Measurements on bulk YTl3 (L1_2, Pm-3m) find a band gap of 0 eV (a metal, no gap). Calculations on the (111) surface plane of AuCu3-type YTl3 (d_slab = 10.8 Å) with DFT-HSE06 yield a calculated band-gap energy of 0.00 eV.